DFT results

Formula & Symmetry & System & Functional & Remark & Substitutional energy [eV] \\
\hline
B2 AlPd & #221 & Pd-site Ge (Ge_{Pd}), on 1 of 16 sublattice sites & rev-vdW-DF2 & doubtful: it includes the strain energy of another functional's geometry & 2.5 \\
RhZnCuO₄ & #74 & Zn-site Au (Au_{Zn}), on 1 of 4 sublattice sites & optPBE-vdW & - & 3.6 \\
Sc₂SrO₄ & #227 & Sc-site Sn (Sn_{Sc}), on 1 of 8 sublattice sites & DFT (PBEsol) & - & 6.1 \\
Ta₂Ti & #139 & Ta-site Sn (Sn_{Ta}), on 1 of 18 sublattice sites & PET-OMat-S (machine-learned potential) & - & -1.0 \\
Sn₃Ag₁₂Au & #38 & Sn-site Ga (Ga_{Sn}) (site 1 of 2), on 1 of 6 sublattice sites & r²SCAN+SOC & doubtful: it includes the strain energy of another functional's geometry & 0.0 \\
TaZr₂Hf₃N₆ & #156 & N-site O (O_{N}) (site 5 of 6), on 1 of 24 sublattice sites & r²SCAN+rVV10 & - & -0.9 \\
Ru₄TiGe₃ & #139 & Ti-site Mn (Mn_{Ti}), on 1 of 4 sublattice sites & MACE-MPA-0 (machine-learned potential) & - & 1.4 \\
ordered Hf₀.₅Ti₁.₅NbN₃ & #123 & Hf-site Zr (Zr_{Hf}), on 1 of 4 sublattice sites & r²SCAN+SOC & doubtful: it includes the strain energy of another functional's geometry & 0.0 \\
Cu2HgSnTe4 & I-42m & B substituting for Cu, 1 in 8 & HSE06 hybrid DFT & doubtful: it includes the strain energy of another functional's geometry & 3.5 \\
ordered In₀.₅Ga₀.₂₅Al₀.₂₅P & #38 & P-site Si (Si_{P}) (next to 2 Ga and 2 In), on 1 of 24 sublattice sites & HSE06 hybrid DFT & doubtful: it includes the strain energy of another functional's geometry & 2.3 \\
MoN2 & P-6m2 & Se substituting for N, 1 in 36 & SevenNet-0 (machine-learned potential) & - & 3.3 \\
Ga₄Mn & #166 & Mn-site Ru (Ru_{Mn}), on 1 of 6 sublattice sites & HSE06 hybrid DFT & doubtful: it includes the strain energy of another functional's geometry & -1.8 \\
AlLi₅S₄ & #11 & Al-site Ge (Ge_{Al}), on 1 of 4 sublattice sites & r2SCAN meta-GGA & - & 3.6 \\
Bi₄As₂Se₃ & #164 & As-site Si (Si_{As}), on 1 of 8 sublattice sites & optB88-vdW & doubtful: it includes the strain energy of another functional's geometry & 1.4 \\
Sc5Ni2Sn & Fmmm & Co substituting for Ni, 1 in 8 & MS1 & doubtful: it includes the strain energy of another functional's geometry & 0.5 \\
Cu₃N & #221 & Cu-site Rh (Rh_{Cu}), on 1 of 24 sublattice sites & DFT-LDA & doubtful: it includes the strain energy of another functional's geometry & 1.1 \\